Calculated properties

Calculations on a loss peak (mostly the N-H stretch of hydrogen-bonded NH bonded to two Si; the higher in wavenumber of 2 such) in the infrared difference spectrum (after less before, reacting groups only, field normal to the surface, 20 cm-1 line width) of the step N-H* + N-Hf(NH2)3* → (N)2Hf(NH2)2* + NH3 (earlier: HfCl4 binds at N-H and loses Cl as HCl, then NH3 replaces the grafted group's Cl with NH2, releasing HCl (three times)) on NH₂/NH-terminated β-Si₃N₄(0001) (6.0 NH₂ nm⁻², 6.0 NH nm⁻²) (1.5 nm² cell) with r²SCAN+rVV10 (remark: such values missed their lab check in r2SCAN+rVV10; the product may have lower forms) yield a harmonic wavenumber of 3401 cm-1.
With rev-vdW-DF2, we obtain for the band of the symmetric Hf-O stretch of O bonded to Hf and Si (mixed with the Si-O stretch of O bonded to Hf and Si; one mode per cell) at the reacting site after the step O-H* + O-HfCl3* → (O)2HfCl2* + HCl (earlier: HfCl4 binds at O-H and loses Cl as HCl) on Si(100)-2×1 saturated with one OH and one H per dimer (OH groups aligned on one side of the row) (1.2 nm² cell) (remark: the product may have lower forms) a harmonic wavenumber of 512 cm-1.